DFT results

Compound; Symmetry; Method; Remark; Result
kappa-carbide Fe₃AlC; -; PBEsol; doubtful; "second-order elastic constant C11 488.6 GPa; second-order elastic constant C12 111.5 GPa; VRH Poisson's ratio 0.307; longitudinal sound velocity v_l (polycrystalline) 7.554 km/s"
tetragonal lead carbide (PbC₃); P-4m2, no. 115; PET-OMat-S (machine-learned potential); -; "second-order elastic constant C11 391.2 GPa; second-order elastic constant C12 80.97 GPa; second-order elastic constant C13 33.04 GPa; second-order elastic constant C33 177.0 GPa; second-order elastic constant C44 -16.78 GPa"